DFT results

- perovskite CaTiO3 with 1 La for Ca and 1 N for O in 8 formula units, lowest arrangement found, stress-free, space group P1, pseudocubic axes a ≤ b ≤ c, single domain at 0 K and fixed strain: LDA (remark: the same calculation in r2SCAN+rVV10 missed its lab check; functionals disagree on how polar it is; the cell is polar, so this may be a frozen ferroelectric's response; r2SCAN+rVV10 overestimates undoped CaTiO3's permittivity) smallest principal value of the zero-frequency dielectric tensor 119, intermediate principal value of the static permittivity tensor 168, largest principal zero-frequency dielectric constant 224
- Be-alloyed rock-salt MgO containing 4 Be in place of Mg per 16 formula units, one quasi-random cell, (001) film clamped to the lattice of VN, space group P1, pseudocubic axes a ≤ b, single domain at 0 K and fixed strain: LDA (remark: the same calculation in r2SCAN+rVV10 missed its lab check; r2SCAN+rVV10 misses the rise in permittivity seen in real (Be,Mg)O films) smallest principal value of the zero-frequency dielectric tensor 8.08, intermediate principal value of the static permittivity tensor 9.51, largest principal zero-frequency dielectric constant 13.1
- superlattice of alternating rutile TiO2 and GeO2 layers in the (101) orientation, 1 and 1 cation planes in turn, stress-free, space group P21/c, the ideal rutile cell's axes, single domain at 0 K and fixed strain: LDA (remark: the same calculation in r2SCAN+rVV10 missed its lab check; undoped rutile TiO2 comes out much too soft) smallest principal value of the zero-frequency dielectric tensor 34.1, intermediate principal value of the static permittivity tensor 211, largest principal zero-frequency dielectric constant 219
- anatase TiO2 co-doped with 1 Al and 1 V on Ti sites per 8 formula units, lowest arrangement found, stress-free, space group P2, the ideal anatase cell's axes a ≤ b, single domain at 0 K and fixed strain: GGA-PBEsol (remark: the same calculation in r2SCAN+rVV10 missed its lab check; a very soft mode makes the permittivity uncertain along one axis; functionals disagree on whether it's polar; the cell is polar, so this may be a frozen ferroelectric's response) smallest principal value of the zero-frequency dielectric tensor 33.9, intermediate principal value of the static permittivity tensor 96.8, largest principal zero-frequency dielectric constant 147
- rutile cell of 8 TiO2 formula units in which germanium replaces 1 of the titanium atoms, (101) film clamped to the lattice of IrO2, space group P-1, the ideal rutile cell's axes, single domain at 0 K and fixed strain: LDA (remark: the same calculation in r2SCAN+rVV10 missed its lab check; undoped rutile TiO2 comes out much too soft) smallest principal value of the zero-frequency dielectric tensor 107, intermediate principal value of the static permittivity tensor 143, largest principal zero-frequency dielectric constant 158
- Ca-substituted perovskite SrTiO3 (4 Ca on Sr sites per 8 formula units), one quasi-random cell, (110) film at +2% biaxial strain, space group P1, pseudocubic axes a ≤ b, single domain at 0 K and fixed strain: LDA (remark: the same calculation in r2SCAN+rVV10 missed its lab check; the perovskite cell's tilts and polarity may come from its cation order; for one orientation of the dopants; the cell is polar, so this may be a frozen ferroelectric's response; omits the quantum motion that keeps real SrTiO3 non-polar) smallest principal value of the zero-frequency dielectric tensor 45.2, intermediate principal value of the static permittivity tensor 138, largest principal zero-frequency dielectric constant 339
- rutile cell of 8 TiO2 formula units in which hafnium replaces 1 of the titanium atoms, (110) film clamped to the lattice of RuO2, space group P1, the ideal rutile cell's axes a ≤ b, single domain at 0 K and fixed strain: GGA-PBEsol (remark: the same calculation in r2SCAN+rVV10 missed its lab check; functionals disagree on how polar it is; for one orientation of the dopants; the cell is polar, so this may be a frozen ferroelectric's response; undoped rutile TiO2 comes out much too soft) smallest principal value of the zero-frequency dielectric tensor 182, intermediate principal value of the static permittivity tensor 274, largest principal zero-frequency dielectric constant 477
- Sn-substituted perovskite CaTiO3 (1 Sn on Ti sites per 8 formula units), stress-free, space group P1, pseudocubic axes a ≤ b ≤ c, single domain at 0 K and fixed strain: LDA (remark: the same calculation in r2SCAN+rVV10 missed its lab check; functionals disagree on how polar it is; r2SCAN+rVV10 overestimates undoped CaTiO3's permittivity) smallest principal value of the zero-frequency dielectric tensor 196, intermediate principal value of the static permittivity tensor 328, largest principal zero-frequency dielectric constant 1580
- rutile-phase TiO2 containing 2 Y in place of Ti and 1 vacant O site per 8 formula units, lowest arrangement found, stress-free, space group Imm2, the ideal rutile cell's axes a ≤ b, single domain at 0 K and fixed strain: LDA (remark: the same calculation in r2SCAN+rVV10 missed its lab check; undoped rutile TiO2 comes out much too soft) smallest principal value of the zero-frequency dielectric tensor 13.9, intermediate principal value of the static permittivity tensor 39.6, largest principal zero-frequency dielectric constant 43.8
- perovskite CaTiO3 with 6 La for Ca and 6 Al for Ti in 8 formula units, one quasi-random cell, stress-free, space group Amm2, pseudocubic axes a ≤ b ≤ c, single domain at 0 K and fixed strain: GGA-PBEsol (remark: the same calculation in r2SCAN+rVV10 missed its lab check; r2SCAN+rVV10 overestimates undoped CaTiO3's permittivity) smallest principal value of the zero-frequency dielectric tensor 25.7, intermediate principal value of the static permittivity tensor 39.1, largest principal zero-frequency dielectric constant 41.0
- rutile TiO2, (110) film strained 50% of the way to the lattice of RuO2, space group Cmm2, the ideal rutile cell's axes a ≤ b, single domain at 0 K and fixed strain: GGA-PBEsol (remark: the same calculation in r2SCAN+rVV10 missed its lab check; functionals disagree on how polar it is; the cell is polar, so this may be a frozen ferroelectric's response; undoped rutile TiO2 comes out much too soft) smallest principal value of the zero-frequency dielectric tensor 141, intermediate principal value of the static permittivity tensor 185, largest principal zero-frequency dielectric constant 251
- superlattice of alternating rutile TiO2 and SnO2 layers in the (100) orientation, 1 and 3 cation planes in turn, stress-free, space group P2, the ideal rutile cell's axes, single domain at 0 K and fixed strain: GGA-PBEsol (remark: the same calculation in r2SCAN+rVV10 missed its lab check; undoped rutile TiO2 comes out much too soft) smallest principal value of the zero-frequency dielectric tensor 15.6, intermediate principal value of the static permittivity tensor 17.8, largest principal zero-frequency dielectric constant 18.6